Ti₄Ru₅Ge (space group No. 123), (101) slab, 6.0 Å thick film | PBEsol | work function 3.83 eV
Sc₃GaO (space group No. 63), (110) slab, 6.4 Å thick film | PBEsol | work function 3.16 eV